r2SCAN run on orthorhombic ZrSc2O5 in Cmcm finished: theoretical density = 4.01 g/cm^3, E_compound − E_competing phases = 20 meV atom⁻¹, atomization energy per atom = 7.27 eV per atom
r2SCAN run on triclinic GeTeO5 in P-1 finished: theoretical density = 5.34 g/cm^3, E_compound − E_competing phases = 42 meV atom⁻¹, atomization energy per atom = 4.18 eV per atom
r2SCAN+U run on rhombohedral Ta3CoCu4O12 in R3 finished: theoretical density = 8.03 g/cm^3
r2SCAN run on tetragonal HgMg3S4 in P-4m2 finished: theoretical density = 3.55 g/cm^3, E_compound − E_competing phases = 36 meV atom⁻¹, atomization energy per atom = 3.46 eV per atom
r2SCAN+rVV10 run on rhombohedral SnCuNiMg2Sb in R3m finished: theoretical density = 6.06 g/cm^3, E_compound − E_competing phases = 20 meV atom⁻¹, atomization energy per atom = 3.46 eV per atom, density of states at the Fermi level = 0.40 per eV per atom
PBEsol run on rhombohedral MoV3NbTi in R3m finished: theoretical density = 7.18 g/cm^3, E_compound − E_competing phases = 27 meV atom⁻¹, density of states at the Fermi level = 1.37 per eV per atom
r2SCAN run on tetragonal CuNi3Ge6 in I4/mmm finished: theoretical density = 7.64 g/cm^3, E_compound − E_competing phases = 174 meV atom⁻¹, atomization energy per atom = 4.10 eV per atom, density of states at the Fermi level = 0.32 per eV per atom
r2SCAN+U run on FeF3 in Pm-3m finished: theoretical density = 3.27 g/cm^3, E_compound − E_competing phases = 9 meV atom⁻¹; vs experiment: FeF3 (R-3c): density = 3.52 g/cm³ (293 K)